DFT results

MoS2, 5 layers, AbA-BcB-CbC-AcA-CbC stacked, registry given bottom first, anions in caps by optB86b-vdW (remark: not checked against measurements; this method probably binds layers somewhat too strongly) => interlayer binding energy per van der Waals gap 25.26 meV/Å²